Simulation summary

At the DD-RSH-CAM level, vanadium (V, which isn't a vacancy) on Si's site in α-Si3N4 [P31c] (on the 6c site with 4 N neighbours at a mean 1.74 Å) shows a minimum V–N interatomic distance in charge state -2 of 1.98 angstrom, a displacement of V from the lattice site in charge state -2 of 0.24 angstrom, a minimum V–N interatomic distance in charge state -4 of 2.07 angstrom and a displacement of V from the lattice site in charge state -4 of 0.41 angstrom.
According to DD-RSH-CAM, substitutional vanadium on the indium site in InN has a minimum V–N interatomic distance in charge state +2 of 1.82 angstrom and a displacement of V from the lattice site in charge state +2 of 0.01 angstrom.
At the r2SCAN level, substitutional vanadium on the aluminum site in AlN shows a minimum V–N interatomic distance in charge state +1 of 1.89 angstrom, a displacement of V from the lattice site in charge state +1 of 0.05 angstrom, a minimum V–N interatomic distance in charge state 0 of 1.97 angstrom, a displacement of V from the lattice site in charge state 0 of 0.06 angstrom, a minimum V–N interatomic distance in charge state -1 of 2.05 angstrom and a displacement of V from the lattice site in charge state -1 of 0.08 angstrom.